gaseous [MoCl5]2 | PBE0-D3(BJ) (remark: a ground state's spin is unsure) | ΔE(BS singlet − triplet): 0.8 kJ/mol
dissociative electron attachment to gas-phase In(OAc) giving In⁻ + OAc | CCSD(T)//ωB97X-D3(BJ) (remark: not checked against measurements; an atom's spin-orbit lowering may be too small) | reaction threshold energy from thermochemistry at 0 K: 4.14 eV
amorphous form of InGaZnO₄, O atom (bonded to 1 Ga and 3 Zn; 3.41 Å from the defect) at interstitial H (charge -1; as a hydroxyl; nearest metals Zn at 2.5 Å, Zn at 2.5 Å, Ga at 2.7 Å, In at 2.9 Å and Ga at 3.0 Å) | DFT-r2SCAN (remark: such values missed their lab check; a learned potential made the glass; it may ionize in a larger cell; metals trap two of the electrons, and in HSE06 such forms are almost never as stable as charge +1) | electric quadrupole coupling constant C_Q of the O-17 nucleus: -2.13 MHz | electric field gradient asymmetry parameter: 0.83
gas-phase dissociative electron attachment e⁻ + WMe4 → WMe3⁻ + CH3 | CCSD(T)//ωB97X-D3(BJ) (remark: not checked against measurements) | reaction threshold energy from thermochemistry at 0 K: 2.49 eV
aqueous [Nb(C₆H₆O₇)(OH)₃] complex, distorted octahedral, singlet, ligand bound by 1 alcohol O and 2 carboxyl O, protonated at carboxyl O ×2; ligand, in any protonation state: citrate | ωB97M-V/SMD//B3LYP-D4 with no outer waters | Wiberg bond order from Nb to the ligand's alcohol O: 0.74 | smallest Nb–O_carboxyl WBI: 0.24 | WBI_max for Nb–O(carboxyl): 0.48 | lowest Nb–hydroxide bond order (Wiberg): 0.97 | highest WBI among the Nb–OH bonds: 1.01
gaseous TiMeF, name: fluoro(methyl)titanium | CCSD(T)//ωB97X-D3(BJ) (remark: not checked against measurements; spin-contaminated) | vertical electron affinity: 0.79 eV | adiabatic electron affinity: 0.82 eV | VDE of the anion: 0.84 eV
clean W(110), reaction HfCp(OMe)3 → Hf(C5H5)(OMe)2* + OMe* (HfCp(OMe)3 = (cyclopentadienyl)trimethoxohafnium) at a full inhibitor layer of bis(dimethylamino)dimethylsilane (bound by SiMe2(NMe2)2 → SiC4H12N* + C2H6N*; 1.3 per nm²), 1.48 nm² surface unit cell, gas-phase pressure of 10 Pa | transition-state theory on r2SCAN+rVV10 (remark: not checked against measurements; a spectator ligand has slipped on or left its metal; an unconfirmed saddle; the inhibitors move aside, over an unknown barrier; the product can fall back, so it assumes a further step that takes 1 s; with estimated vibrations) | log10 of the site-normalized net reaction rate in s⁻¹ at 150 °C, with competing channels neglected: -28.4 | log10 of the site-normalized net reaction rate in s⁻¹ at 250 °C, with competing channels neglected: -26.6 | log10 of the site-normalized net reaction rate in s⁻¹ at 350 °C, with competing channels neglected: -25.4
amorphous HfO2 on amorphous InGaZn4O7, Hf atom (bonded to 6 O at 2.00 to 2.17 Å; 5.7 Å into the amorphous HfO2 from the interface) in a stack | PBEsol ΔSCF on HSE06 geometries (remark: atoms' shifts narrowly missed their lab check; one small model of the interface; the frozen core made Hf's shifts 21% too large in test molecules) | Hf 4f binding energy shift relative to the average inside the amorphous HfO₂: 0.00 eV | initial-state Hf 4f core-level shift with respect to the average line position inside the a-HfO₂: -0.02 eV | final-state contribution to the Hf 4f core-level shift relative to the mean line inside the amorphous HfO₂: 0.02 eV
otherwise passivated Si(001)-(2×1):H surface, reaction GeH3Cl(g) → GeH3* + Cl* (dissociative adsorption) at the two atoms of one dimer (bare Si and bare Si), periodic cell with a 2.36 nm² cross section | HSE06-D3(BJ)//r2SCAN+rVV10 with a ωB97M-V cluster correction (remark: r2SCAN+rVV10 missed its lab check on barriers) | activation energy from the adsorbed state: 0.21 eV | saddle-point energy relative to the reactant asymptote: -0.45 eV | energy barrier in the reverse direction: 2.48 eV
α-cristobalite SiO2(101) with 4.9 single silanols per nm², Cl atom (in AlCl2; bonded to Al; accepting an H bond from O; one of 2 alike) of the adsorbed product of the step O-H* + AlCl3 → O-AlCl2* + HCl, coverage 0.61 per nm² | PBEsol ΔSCF on r2SCAN+rVV10 geometries (remark: its lab check passed, but had no case like this; the product may have lower forms) | chlorine 2p3/2 ionisation energy referred to the adsorbate-free surface's vacuum level after calibration against a single measured line: 205.14 eV
β-Si₃N₄(0001) (NH₂: 6.0 nm⁻², NH: 6.0 nm⁻²), band of the bend of CH bonded to two C and Hf (mixed with the C-C stretch of CH bonded to two C and Hf; the 2nd highest in wavenumber of 5 such; 2 modes per cell) at the reacting site after the step N-H* + HfCp(NMe2)3 → N-Hf(C5H5)(NMe2)2* + HNMe2, lateral cell size 1.5 nm² | DFT-PBEsol (remark: such values missed their lab check in r2SCAN+rVV10; the product may have lower forms) | intensity-weighted ⟨ν̃_harm⟩: 1041 cm^-1
wurtzite gallium mononitride, Ge substituting for N, M_tot = 1 μ_B at q = +4, M_tot = 2 μ_B at q = +3, metastable state at q = +4 | DD-r2SCAN (remark: it has rearranged away from the named sites; one charge is never the lowest (negative U); the same atoms are lower as another defect; the spin is unsure) | ΔQ (+4/+3): 7.09 amu^½ Å | largest atomic displacement between the +4 and +3 charge states: 0.71 Å
monoclinic zirconium(IV) oxide, Fe substituting for Zr, charge +2, spin 3, about C1 symmetry, nucleus: O with 1 Fe at 1.85 Å and 2 Zr at 2.11 Å, 1.85 Å from the atom with the most spin | r2SCAN on HSE06 geometries | oxygen-17 quadrupole coupling constant (QCC): -4.33 MHz | ∫(ρ↑ − ρ↓) dV over the atom's Voronoi cell: 0.054 electrons
one Ni atom on free-standing graphene with a single C vacancy | RPBE on r2SCAN+rVV10 geometries (remark: the same calculation in r2SCAN+rVV10 missed its lab check) | maximum binding energy over all sites, relative to the free atom (positive = bound): 5.87 eV | ΔE_TS for atom permeation, referenced to the gas-phase atom: -3.85 eV | ΔE at the most stable site, relative to an adatom on the defect-free sheet: -5.11 eV | energy difference between the penetration transition state and an adatom on the pristine sheet, positive if the transition state is higher: -3.10 eV
gas-phase reaction Al(N(CH3)2)2F → AlH(N(CH3)2)F + CH3NCH2 | r2SCAN+rVV10//PBE0-D3(BJ) (remark: the same calculation in ωB97M-V missed its lab check on main-group barriers; the saddle lies below the separated products) | single-step activation enthalpy at 298 K: 156.6 kJ/mol
β-gallium sesquioxide [#12], vacancy on the O sublattice paired with a vacancy on the O sublattice, on O bonded to 3 Ga at 1.87 Å on average and O bonded to 3 Ga at 1.87 Å on average, magnetization 1 μB per cell at charge +1 and 0 μB per cell at charge 0, not the lowest-energy form at charge +1 | DFT-HSE06 (remark: one charge is never the lowest (negative U); such values missed their lab check) | PL band width W(0 K) for electron capture by the +1 state: 0.54 eV
gaseous SiPhCl3, name: trichloro(phenyl)silane | ωB97X-D3(BJ) | q_Hirshfeld(Si): 0.36 e | Hirshfeld charge on the phenyl ligand: -0.04 e | Hirshfeld charge on each Cl atom: -0.11 e
gaseous SbOF, name: fluorooxoantimony | ωB97X-D3(BJ) | harmonic frequency 1 of 3 (lowest to highest): 249 cm^-1 | harmonic frequency 2 of 3 (lowest to highest): 618 cm^-1 | harmonic frequency 3 of 3 (lowest to highest): 946 cm^-1
Heusler AlHfCu₂, single-crystalline, specularity parameter p = 0, average over crystal orientations | RPBE + a Boltzmann size-effect model (remark: not checked against measurements; its bulk resistivity comes from a calculation that missed its lab check) | thin-film resistivity at 295 K and 5 nm thickness: 25.3 micro-ohm cm | thin-film resistivity at 295 K and 10 nm thickness: 19.4 micro-ohm cm | thin-film resistivity at 295 K and 20 nm thickness: 16.3 micro-ohm cm | thin-film resistivity at 295 K and 50 nm thickness: 14.5 micro-ohm cm
amorphous carbon-doped silicon oxide (SiCOH) with a methyl/Si molar ratio of two thirds (represented by Si₂₇C₁₈O₄₅H₅₄), one CO molecule, at the bottleneck of one simulation cell, centered 2.22 Å from the nearest atom of the unperturbed glass, shortest guest–host contact C···H 2.38 Å | PBE0-D3(BJ) on r2SCAN+rVV10 geometries (remark: not checked against measurements; the glass is a bond-switching model; a lower path may be missing; the top is approximate, as no saddle converged) | energy barrier for permeation from the gas phase to the highest saddle point on the most favourable path through the glass: 0.02 eV | bottleneck energy of the easiest diffusion path through the glass, relative to the most stable site: 0.33 eV
amorphous indium zinc oxide with an atomic In:Zn ratio of 1:3, O atom (neighbours In at 2.10 Å (which has 5 O), Zn at 2.14 Å (4 O), In at 2.16 Å (5 O), In at 2.20 Å (6 O); 2.87 Å from the defect) at an O vacancy holding one H (charge +1; as H on metal; the missing O was bonded to 2 In and 2 Zn; nearest metals In at 2.1 Å, Zn at 2.2 Å, In at 2.5 Å, Zn at 2.7 Å and Zn at 2.7 Å) | DFT-r2SCAN (remark: not checked against measurements; a learned potential made the glass; without the cell's charged background, about 0.2 eV higher per unit of positive charge; with the core hole its sign may differ) | initial-state O 1s core-level binding energy shift relative to the O average in the defect-free film: 0.29 eV | initial-state chemical shift of the O 1s XPS binding energy from the same atom's defect-free value: 0.27 eV
transition state of the gas-phase ligand exchange MoH2Cp2 + Al(CH3)2Cl → MoHCp2Cl + AlH(CH3)2, singlet PES | ωB97X-D3(BJ) | bond-forming Al···H distance: 1.63 Å | Mayer bond order between the bond-forming Al and H atoms: 0.70
monoclinic HfO₂, space group P21/c, doped with indium (6.25% of cation sites) and containing 1.56% compensating oxygen vacancies, ε_xx = ε_yy = -2% referred to the polar phase's (001) plane, this phase's own lowest-energy orientation, one SQS realization, Hf₃₀In₂O₆₃ | HSE06 on r2SCAN+rVV10 geometries (remark: not checked against measurements) | computed E_g (counting any defect levels): 4.97 eV
a-Si:H supercell of composition H₁₂Si₁₀₈ (hydrogen atomic fraction 10%), reaction Si-Si + NH3 → Si-NH2 + H-Si of one molecule with one Si-Si bond, at a 2.33 Å bond chosen as representative, where the Si under attack is bound to 4 Si and the departing Si to 4 Si, the latter's back bonds at 98°, 99° and 102° to the bond | r2SCAN+rVV10 (remark: barely checked against measurements; a learned potential made the glass; other bonds change too; probably about 0.2 eV too low, to judge by coupled cluster on molecules) | activation energy relative to the molecule's lowest-energy state next to the bond: 4.89 eV